NiAl2 (Fm-3m)
functional: MACE-MPA-0 (machine-learned potential)
isotropic shear modulus μ (Hill approximation): 51.58 GPa
Hill-averaged Young's modulus: 133.5 GPa
c11: 171.6 GPa
c12: 76.07 GPa
c44: 54.30 GPa
Voigt-Reuss-Hill Poisson ratio ν_VRH: 0.294